- YPd3Zn2 [P6/mmm]: r2SCAN states at the Fermi level 0.42 per eV per atom
- NbCoPt2 [P4/mmm]: r2SCAN states at the Fermi level 0.50 per eV per atom
- PtInGe [R-3m]: r2SCAN states at the Fermi level 0.33 per eV per atom
- Mn4Rh5Zn [P4/mmm]: r2SCAN states at the Fermi level 0.71 per eV per atom
- Zr2Ru5B2Sb [P4/mbm]: r2SCAN states at the Fermi level 0.31 per eV per atom
- Yb2Zn3Ge3 [C2/m]: r2SCAN states at the Fermi level 0.55 per eV per atom
- Mg14GaSi [P-6m2]: r2SCAN states at the Fermi level 0.40 per eV per atom
- Mg2Pd2Pt3 [C2/m]: r2SCAN states at the Fermi level 0.66 per eV per atom
- LaRhAs2 [Cmcm]: r2SCAN states at the Fermi level 0.33 per eV per atom
- La2IrPdC [P4/mmm]: r2SCAN states at the Fermi level 0.39 per eV per atom
- LaGd2Mg3CdIn2 [Amm2]: r2SCAN states at the Fermi level 0.43 per eV per atom
- Y2Cu3Zn [Cm]: r2SCAN states at the Fermi level 0.64 per eV per atom